Simulation summary

ordered Mg0.5Cd0.5Te (I-42d) was studied in r2SCAN+rVV10, where its dω/dP of the highest-frequency phonon equals 9.9 cm-1/GPa, its Gruneisen parameter of the highest phonon mode equals 1.52, its lowest mode Grüneisen constant from 50 cm-1 upwards equals -1.2 and its bulk modulus B equals 40 GPa.
Within r2SCAN+U, SrCaMnF6 (P312) (remark: has imaginary modes; without LO-TO splitting) is found to have a highest-frequency Γ mode without LO–TO splitting of 417 cm⁻¹.